N on O's site in amorphous InGaZnO4 (cooled at 3 K/ps), at an O site originally bonded to Ga at 1.89 Å, Ga at 1.89 Å, Ga at 1.92 Å
functional: DD-PBE0
remark: a learned potential made the glass; not checked against measurements, and a related check on crystals missed; a single hole may be bound too weakly; one site in one model; includes a lasting rearrangement of the glass
(1+/0) defect level below the bottom of the conduction band: 0.87 eV
(0/1−) defect level below the bottom of the conduction band: 1.47 eV
(1+/0) defect level above the top of the valence band: 2.61 eV
(0/1−) defect level above the top of the valence band: 2.01 eV